Computed values

Calculations on loss of one Cl atom from adsorbed SiCl<sub>3</sub>CH<sub>3</sub> to the surface, forming SiCl<sub>2</sub>CH<sub>3</sub>* and Cl*, on Si-terminated CoSi<sub>2</sub>(111) with optB88-vdW//rev-vdW-DF2 (remark: not checked against measurements) yield a ΔE of reaction with adsorbates at infinite separation of -0.50 eV.